DFT results

r2SCAN with semicore states run on low-density a-InGaZnO4 (ρ = 5.24 g/cm³), Zn atom (bonded to 3 O at 1.86 to 2.01 Å), non-defective cell, melt-quench realization 1 (remark: such values missed their lab check; a learned potential made the glass) finished: ⁶⁷Zn quadrupole coupling C_Q (eQV_zz/h) = 48.1 MHz